DFT results

ωB97X-D3(BJ) predicts that gaseous Se(OH)(OtBu)⁺ (doublet, cation of: (tert-butoxo)(hydroxo)selenium) has a Hirshfeld charge on Se of 0.68 e, a Hirshfeld charge on the OH ligand of 0.07 e, a total Hirshfeld charge of the OC(CH₃)₃ fragment of 0.25 e, a Hirshfeld spin density on Se of 0.65, a Hirshfeld spin population on the hydroxo ligand of 0.14 and an OtBu Hirshfeld spin population of 0.21.